1. polar o-phase (Pca21) HfO2 (111) film with 5 layers of metal ions and vacuum on both sides, polar axis: c, adsorbed NH3: 3 per face, cell area: 45 Å²: r2SCAN+rVV10 (remark: not checked against measurements) mean cation–anion bond length in cation layer 1 (numbered from the positively polarized face) 2.127 Å, mean cation–anion bond length in cation layer 2 (numbered from the positively polarized face) 2.125 Å, mean cation–anion bond length in cation layer 3 (numbered from the positively polarized face) 2.125 Å, mean cation–anion bond length in cation layer 4 (numbered from the positively polarized face) 2.126 Å, mean cation–anion bond length in cation layer 5 (numbered from the positively polarized face) 2.137 Å